formula & symmetry & theory & mass density [g/cm^3] \\
\hline
AuScP2 & P4/nmm & r2SCAN & 7.37 \\